Calculated properties

Formula & Space group & System & Method & Result \\
\hline
rhombohedral perovskite lanthanum aluminium oxide & - & As_La defect & HSE06 & As–O nearest-neighbour bond length for charge -2 1.97 Å; off-centre displacement of the As atom at charge -2 0.69 Å \\
ordered Hf0.5Zr0.5O2 & P-1, no. 2 & As_O defect, chemically ordered alloy, 2i lattice site, neighbour shell of 1 Hf, 2 Zr and 1 O with mean radius 2.20 Å & r2SCAN & As–O nearest-neighbour bond length for charge +7 1.77 Å; off-centre displacement of the As atom at charge +7 2.57 Å; off-centre displacement of the As atom at charge +3 1.87 Å \\
cubic diindium trioxide & - & As_O defect & r2SCAN & As–O nearest-neighbour bond length for charge +7 1.75 Å; off-centre displacement of the As atom at charge +7 1.76 Å \\